{"compound": "SnGeSi10", "space_group": "Cm", "system": "neutral Ge interstitial, 36-atom cell, from the pure elements", "method": "r2SCAN", "remark": "doubtful", "E_f [eV]": 3.97}
{"compound": "CsNiCl3", "space_group": "P63/mmc", "system": "neutral Cs interstitial, 30-atom cell, from the pure elements", "method": "PBEsol", "E_f [eV]": 0.31}
{"compound": "titanium monosilicide (TiSi)", "space_group": "No. 65", "system": "neutral missing silicon atom, in the titanium-rich limit, using a cell of 32 atoms", "method": "r2SCAN", "remark": "doubtful: it includes the strain energy of another functional's geometry", "E_f [eV]": 0.80}
{"compound": "ordered Ge0.8Si0.2", "space_group": "No. 12", "system": "neutral missing germanium atom (site 1 of 4), in the germanium-rich limit, using a cell of 30 atoms", "method": "PBEsol", "E_f [eV]": 2.78}
{"compound": "InGa2Sb3", "space_group": "P3m1", "system": "neutral Sb vacancy (next to 3 Ga and 1 In), 24-atom cell, from the pure elements", "method": "PET-OMAD-S+D3(BJ) (machine-learned potential)", "E_f [eV]": 2.33}
{"compound": "ordered Zr0.25Ti0.75Si0.75Ge0.25", "space_group": "No. 6", "system": "neutral missing silicon atom (site 2 of 3), pure-element reservoirs, 32-atom supercell", "method": "PET-MAD-S 1.6 (machine-learned potential)", "E_f [eV]": 2.30}
{"compound": "hafnium carbide (HfC)", "space_group": "No. 186", "system": "neutral missing hafnium atom (site 1 of 2), in the carbon-rich limit, using a cell of 32 atoms", "method": "PBE", "E_f [eV]": 7.81}
{"compound": "ordered Zr0.5Hf0.5N", "space_group": "No. 123", "system": "neutral missing hafnium atom, pure-element reservoirs, 32-atom supercell", "method": "PET-OMat-S (machine-learned potential)", "E_f [eV]": 2.39}
{"compound": "NbW4", "space_group": "I4/mmm", "system": "neutral W-on-Nb antisite, 25-atom cell, Nb-rich", "method": "PET-OMAD-S (machine-learned potential)", "E_f [eV]": 0.12}
{"compound": "TiIrO4", "space_group": "No. 47", "system": "neutral missing titanium atom (site 1 of 2), pure-element reservoirs, 24-atom supercell", "method": "SevenNet-0 (machine-learned potential)", "E_f [eV]": 10.32}
{"compound": "gallium phosphide (GaP)", "space_group": "No. 12", "system": "neutral interstitial gallium, (11-20) biaxial strain ε = -1%, 36-atom cell, Ga-rich limit", "method": "PET-OMat-S (machine-learned potential)", "E_f [eV]": 2.58}
{"compound": "ordered Mg0.125Cd0.375Zn0.5O", "space_group": "No. 156", "system": "neutral missing zinc atom (site 1 of 2), pure-element reservoirs, 32-atom supercell", "method": "PET-OMat-S+D3(BJ) (machine-learned potential)", "E_f [eV]": 5.54}
{"compound": "ScVSi2S2", "space_group": "P4mm", "system": "neutral S vacancy (next to 4 Sc and 1 V), 24-atom cell, from the pure elements", "method": "PBEsol", "remark": "doubtful: it includes the strain energy of another functional's geometry", "E_f [eV]": 3.05}
{"compound": "ordered Hf0.5Zr0.5SiO4", "space_group": "No. 119", "system": "neutral missing oxygen atom (site 1 of 2), pure-element reservoirs, 36-atom supercell", "method": "PBE", "remark": "doubtful", "E_f [eV]": 5.50}
{"compound": "ordered W0.75Mo0.25STe", "space_group": "No. 6", "system": "neutral missing tungsten atom (next to 2 Mo, 1 S and 5 Te), pure-element reservoirs, 24-atom supercell", "method": "PBE+D3(BJ)", "E_f [eV]": 1.98}
{"compound": "HfZr3O8", "space_group": "Amm2", "system": "neutral Zr vacancy (site 2 of 2), 24-atom cell, from the pure elements", "method": "PBEsol", "E_f [eV]": 16.97}
{"compound": "Zn3SSeTe", "space_group": "No. 156", "system": "neutral interstitial tellurium, pure-element reservoirs, 36-atom supercell", "method": "LDA", "remark": "doubtful: it includes the strain energy of another functional's geometry", "E_f [eV]": 1.33}
{"compound": "Si4GeC3", "space_group": "P-43m", "system": "neutral Si-on-C antisite, 32-atom cell, from the pure elements", "method": "PBEsol", "E_f [eV]": 0.41}
{"compound": "PdTe2", "space_group": "P-3m1", "system": "neutral O interstitial, 27-atom cell, Te-rich", "method": "PBE", "remark": "doubtful: it includes the strain energy of another functional's geometry", "E_f [eV]": 1.00}
{"compound": "CSi7", "space_group": "No. 115", "system": "neutral missing carbon atom, in the carbon-rich limit, using a cell of 32 atoms", "method": "PBE", "remark": "doubtful: it includes the strain energy of another functional's geometry", "E_f [eV]": 0.59}
{"compound": "rutile iridium oxide", "system": "neutral missing oxygen atom, in the oxygen-rich limit, using a cell of 24 atoms", "method": "SevenNet-l3i5 (machine-learned potential)", "E_f [eV]": 3.61}
{"compound": "ordered TiSi0.5Ge0.5", "space_group": "No. 12", "system": "neutral missing germanium atom, pure-element reservoirs, 28-atom supercell", "method": "r2SCAN", "remark": "doubtful: the cell's symmetry or starting geometry may have kept it from a lower structure", "E_f [eV]": 1.78}
{"compound": "germanium nitride (Ge3N4)", "space_group": "No. 220", "system": "neutral missing nitrogen atom, in the nitrogen-rich limit, using a cell of 28 atoms", "method": "r2SCAN", "remark": "doubtful: it includes the strain energy of another functional's geometry", "E_f [eV]": 2.96}
{"compound": "ordered Sn0.5Ge0.5S0.5Se0.5", "space_group": "No. 160", "system": "neutral missing germanium atom, pure-element reservoirs, 28-atom supercell", "method": "PBEsol", "E_f [eV]": 0.53}